BiSbTe3 [R3m], free-standing 2D crystal, 2-layer by PBE+D3(BJ) (remark: doubtful) → ionization energy 4.85 eV
tetragonal zirconium oxysulfide(100) slab, 5.4 Å slab by rSCAN → ionization energy 5.97 eV
alpha-germanium telluride(11-20) slab, 8.3 Å slab by HSE06@PBE → ionization energy 4.75 eV
aluminum tantalate (AlTaO4) [C2/m], (001) slab, 18.4 Å slab by r²SCAN+D3(BJ)-ATM → ionization energy 7.17 eV
aluminum gallium nitride AlGaN2 [P-4m2], (100) slab, 4.7 Å slab by PBE+D3(BJ) → ionization energy 5.28 eV
arsenic selenide (As2Se3) [C2/m], free-standing 2D crystal, 1 monolayer by PBE+D3(BJ) → ionization energy 5.11 eV
HfSSe [P3m1], free-standing 2D crystal, 1 monolayer by DFT-LDA (remark: doubtful) → ionization energy 5.78 eV
zirconium molybdate (ZrMo2O8) [P-3m1], free-standing 2D crystal, 3-layer by vdW-DF-cx → ionization energy 8.89 eV
beryllium zinc sulfide BeZnS2 [R3m], (11-20) slab, 7.2 Å slab by DFT (PBE) → ionization energy 6.33 eV
rock-salt barium telluride(110) slab, 17.5 Å slab by DFT (PBE) → ionization energy 3.94 eV; vs experiment: BaTe (cubic, Fm-3m): ionisation energy 4.8 eV (298 K, photoelectric threshold)
aluminum selenide (Al2Se3) [Cc], (010) slab, 6.7 Å slab by DFT (r2SCAN) → ionization energy 6.16 eV
CuAlNCl(11-20) slab [P3m1], 9.7 Å slab by PBE+D3 → ionization energy 5.05 eV